Computed values

compound & symmetry & system & functional & remark & result \\
\hline
HfSi₃C₄ & P3m1 & 1.5 GPa & GFN1-xTB (tight binding) & doubtful & hole effective mass m_h* harmonically averaged over directions 2.405 m₀ \\
Ge₂Bi₂Se₅ & Cm & - & GGA-PBEsol & doubtful: the gap is so narrow that the bands may be inverted & hole effective mass m_h* harmonically averaged over directions 0.230 m₀ \\
ordered W₀.₅Mo₀.₅Se₂ & Pmmn & (010)-plane biaxial strain: +0.5% & PBE+D3(BJ) & - & hole effective mass m_h* harmonically averaged over directions 0.860 m₀; E(ε) − E(0) 0.620 meV/atom; average in-plane stress (σ_xx + σ_yy)/2 (tensile > 0) 1.110 GPa \\
K₂NbBiO₆ & Fm3̄m & - & GGA-PBEsol & doubtful & hole effective mass m_h* harmonically averaged over directions 1.408 m₀ \\